Computed values

Task: estimate the PET-OMat-S+D3(BJ) (machine-learned potential) result for Ga2Al2BAs5 (R3m) ((10-10) biaxial strain, ε = +0.5%).
Answer: strain energy 0.503 meV atom⁻¹ and direction-averaged in-plane stress σip (positive for tension) 0.778 GPa

Task: estimate the r²SCAN+rVV10 result for Zr3S2Se4 (P-3m1) ((0001) biaxial strain, ε = +2%).
Answer: average volume per atom 25.4 A^3/atom

Task: estimate the sX-LDA result for HfGeO4 (I41/amd).
Answer: calculated band gap 6.04 eV

Q: What does PBEsol give for SnHfSi2O8 (C2/m) (remark: without LO-TO splitting)?
A: The highest-frequency Γ mode without LO–TO splitting is 842 cm^-1.

Q: What does HSE06 give for Ga2BAlN3As (Pm)?
A: The average volume per atom is 11.8 A^3/atom.

Q: What does HSE06 give for Rb3KSe2 (P-4m2)?
A: The conduction-band effective mass is 0.33 mₑ.

Q: What does PBEsol give for Sr2CaBN3 (P4/mmm) (remark: doubtful)?
A: The orientationally averaged effective hole mass (harmonic average) is 0.623 mₑ.

Task: estimate the r²SCAN result for Sn2Pb2CGe3 (Pmm2).
Answer: average volume per atom 26.7 A^3/atom

Q: What does vdW-DF2 give for TiF (R-3m) (remark: doubtful: the average over energy may be far from the value at the Fermi level itself, and can even change the other way)?
A: The DOS near EF (about ±0.2 eV) is 0.354 states/eV per atom and the mean Fermi speed is 1.493 10⁵ m/s.

Task: estimate the PBEsol+D3 result for Sr3In4O9 (R32).
Answer: conduction-band effective mass 0.28 mₑ

Q: What does r²SCAN+D3(BJ) give for Bi2As3P3S12 (Pm) (remark: doubtful: the cell and its end members may not have kept one structure)?
A: The E_mix (ref. BiAs3S6 and BiP3S6, both P21/m) is 4.501 meV atom⁻¹.

Q: What does PBEsol give for ZrTa2C (C2/m)?
A: The average volume per atom is 15.9 A^3/atom.

Task: estimate the r²SCAN result for Ba2TiTaO6 (Fm-3m).
Answer: average volume per atom 13.3 A^3/atom

Task: estimate the SevenNet-l3i5+D3(BJ) (machine-learned potential) result for HgIn4As4Te (R3m).
Answer: bulk modulus 50 GPa

Q: What does PBEsol give for Tl2AsPF8 (C2)?
A: The polycrystalline shear wave velocity is 0.856 km s⁻¹ and the Debye temperature from elastic constants is 108.6 K.

Task: estimate the LDA result for Mg3ZnO4 (P3m1) (+1.5% biaxial strain in the (0001) plane).
Answer: strain energy 3.731 meV atom⁻¹ and direction-averaged in-plane stress σip (positive for tension) 3.372 GPa

Q: What does r²SCAN give for La2YO3 (P-3m1)?
A: The lowest zone-centre optic mode frequency (negative when imaginary) is 103.6 cm^-1.

Q: What does r²SCAN give for Zr4Al (I4/m)?
A: The a-axis lattice constant is 7.086 Å, the lattice parameter c is 4.317 Å, the ρ is 6.004 g/cm3 and the mean nearest-neighbour distance is 3.031 Å.

Q: What does r²SCAN+SOC give for YLa2Al2 (Cmmm) (remark: doubtful: it includes the strain energy of another functional's geometry)?
A: The formation enthalpy is -0.27 eV atom⁻¹.

Task: estimate the HLE17 result for SrInF5 (P-1).
Answer: calculated minimum direct band gap 4.589 eV

Task: estimate the PBEsol result for RbBiTe2 (R-3m) (remark: doubtful).
Answer: ⟨ε∞⟩ 11.59 and mean long-wavelength refractive index 3.404

Q: What does vdW-DF3-opt1 give for VIr (Pmma) (in the CrIr lattice)?
A: The DOS near EF (about ±0.2 eV) is 1.228 states/eV per atom and the mean Fermi speed is 3.051 10⁵ m/s.

Q: What does EAM (force field) give for Ti6AgAu (Pm-3)?
A: The average volume per atom is 18.4 A^3/atom.

Q: What does HSEsol give for ordered CuIn0.5Ga0.5Se2 (I-42m)?
A: The calculated band gap is 0.87 eV.

Task: estimate the r²SCAN-L result for Hf2RhAu3 (P4mm).
Answer: average volume per atom 18.0 A^3/atom

In experiments on unstrained ZnTiO3 (R-3), the static permittivity is 20 (at 1 MHz).
Q: What does r²SCAN give for ilmenite-type ZnTiO3 (ε_[0001] = +1.5%, uniaxial)?
A: The total (electronic + ionic) dielectric constant is 24.9.

Q: What does r²SCAN give for wurtzite MgTe (P = 3 GPa)?
A: The lowest zone-centre optic mode frequency (negative when imaginary) is 35.02 cm^-1, the orientation-averaged phonon thermal conductivity at 300 K is 8.203 W/m·K, the in-plane (⊥ c) lattice thermal conductivity at 300 K is 7.745 W/m·K, the κL,c(300 K) is 9.120 W/m·K and the average lattice thermal conductivity of the isotopically pure crystal at 300 K is 8.499 W/m·K.

Task: estimate the r²SCAN result for MgZn2Se2Te (P3m1).
Answer: orientation-averaged phonon thermal conductivity at 300 K 8.097 W/m·K, in-plane (⊥ c) lattice thermal conductivity at 300 K 8.369 W/m·K, κL,c(300 K) 7.553 W/m·K and average lattice thermal conductivity of the isotopically pure crystal at 300 K 8.473 W/m·K

Q: What does HSE06 give for LaLuNb2O8 (I-4)?
A: The formation enthalpy is -3.24 eV atom⁻¹.

Q: What does LDA give for Ba3Y (Pmm2) (remark: doubtful)?
A: The mean Fermi speed is 2.162 10⁵ m/s.

Q: What does HSE06 give for Ca3Ag2Ga (P4/mmm)?
A: The bulk modulus is 36 GPa.

Q: What does r²SCAN give for GaHBr (C2/m)?
A: The lowest zone-centre optic mode frequency (negative when imaginary) is -126.7 cm^-1, the ⟨ε∞⟩ is 3.840 and the mean long-wavelength refractive index is 1.960.